1. monoclinic HfO2 [P21/c], W on Hf's site, net spin 1 μB at charge +1 and 2 μB at charge 0: r2SCAN (remark: such values missed their lab check) luminescence band width at 0 K for capture of an electron by the defect with charge +1 0.52 eV